| formula | case | theory | remark | migration barrier over 10 Å from the lowest-energy site [eV] |
|---|---|---|---|---|
| single Rh interstitial in amorphous SiOₓ, x = 1.75 | net charge +1, mean of the cells | DFT-r2SCAN | not checked against measurements; the glass is a bond-switching model; an electronic state is unsure | 2.99 |